With r2SCAN meta-GGA, we obtain for orthorhombic LaZn₂Al₄ (#65) a resistivity times mean free path along worst axis of 20.2 ×10⁻¹⁶ Ω m².

Calculations on SiSe (C2) with r²SCAN+rVV10 yield a states at the Fermi level of 0.028 per eV per atom.

With r2SCAN meta-GGA, we obtain for monoclinic ZrNbO₄ (#12) a hole mass (along c) of 1.0 m_e, a hole mass (normal to the bc plane) of 7.6 m_e and a hole mass (along b) of 24 m_e.

With r2SCAN meta-GGA, we obtain for tetragonal MnPd₁₂Zn₃ (#123) a formation energy of -0.33 eV per atom.